Simulation summary

Within r2SCAN+rVV10, a free-standing (001) film of 7 cation layers cut from α-PbO2-type (Pbcn) TiO2 (indexed on a 4.5 × 5.5 × 4.9 Å cell, bare) (remark: not checked against measurements; these methods wrongly put other TiO2 phases below rutile) is found to have an energy difference ΔE relative to the bulk tetragonal rutile (P42/mnm) phase of 320.1 meV per cation and a relative energy of the corresponding bulk phase (bulk rutile, P42/mnm, taken as zero) of -26.6 meV per cation.